Na (Im-3m) (at 8 GPa) was studied in PET-OMAD-S (machine-learned potential), where its bulk modulus B equals 31 GPa. As measured, Na (Im-3m) at ambient pressure has a bulk modulus of 6.6 GPa (single crystal, 299 K, from single-crystal elastic constants).

trigonal HgMg2S3 (P3m1) was studied in PET-OMAD-S (machine-learned potential), where its bulk modulus B equals 57 GPa.

tetragonal HfN3NbTa (I4mm) was studied in MACE-MPA-0 (machine-learned potential), where its bulk modulus B equals 332 GPa.

Within DFT-PBEsol, beta-HgS (F-43m) is found to have a bulk modulus B of 60 GPa. As measured, HgS (phase not stated) has a bulk modulus of 68.6 GPa.

aluminum was studied in DFT-PBEsol, where its bulk modulus B equals 83 GPa. In experiments on it, the bulk modulus is 75 GPa (adiabatic).

Within PET-OMAD-S (machine-learned potential), YTlSe2 (R-3m) is found to have a bulk modulus B of 42 GPa.

Within PET-OMAD-S (machine-learned potential), monoclinic BaBrNSr (P2/m) is found to have a bulk modulus B of 42 GPa.

Within DFT-PBEsol, rhombohedral B6Nb2Ti (R-3m) is found to have a bulk modulus B of 292 GPa.